Computed values

Calculations on Ca on Al's site next to interstitial Cu in α-Al2O3 (R-3c) (charge +2, spin 1, about C1 symmetry, nucleus: Al with 6 O at 1.80 to 1.99 Å and 1 Cu at 2.27 Å, 2.27 Å from the atom with the most spin) with HSE06 hybrid DFT (remark: the isotropic part lacks core polarization) yield a smallest-magnitude principal value of the ²⁷Al hyperfine tensor of -4.60 MHz, a principal ²⁷Al hyperfine coupling of second-largest magnitude of -6.48 MHz and an aluminum-27 A-tensor principal value with the largest magnitude of -6.56 MHz.
With HSE06 hybrid DFT, we obtain for the C_N–Be_Al center in wurtzite AlN (P63mc) (charge -1, spin 1/2, about C3v symmetry, nucleus: Al with 4 N at 1.89 to 1.93 Å, 2.94 Å from the atom with the most spin) (remark: the isotropic part lacks core polarization) a smallest-magnitude principal value of the ²⁷Al hyperfine tensor of -0.54 MHz, a principal ²⁷Al hyperfine coupling of second-largest magnitude of -1.91 MHz and an aluminum-27 A-tensor principal value with the largest magnitude of -1.91 MHz.
Calculations on Al on B's site next to Be on B's site in h-BN (P63/mmc) (at the measured lattice, charge 0, spin 1/2, about C1 symmetry, nucleus: Al with 4 N at 1.75 to 2.03 Å, part of the defect, 1.79 Å from the atom with the most spin) with HSE06 hybrid DFT (remark: the isotropic part lacks core polarization) yield a smallest-magnitude principal value of the ²⁷Al hyperfine tensor of -25.6 MHz, a principal ²⁷Al hyperfine coupling of second-largest magnitude of -39.8 MHz and an aluminum-27 A-tensor principal value with the largest magnitude of -40.6 MHz.